Simulation summary

r2SCAN+rVV10 run on Ge₄Se₃S (space group P1̄), Nb_Ge defect, ordered alloy, 2i site coordinated by 1 S and 2 Se, mean distance 2.53 Å finished: distance between Nb and its nearest neighbor S in the +2 charge state = 2.39 Å, distance of the Nb atom from the lattice site, charge +2 = 0.48 Å, distance between Nb and its nearest neighbor S in the +1 charge state = 2.51 Å, distance of the Nb atom from the lattice site, charge +1 = 0.54 Å, distance between Nb and its nearest neighbor S in the 0 charge state = 2.54 Å, distance of the Nb atom from the lattice site, charge 0 = 0.75 Å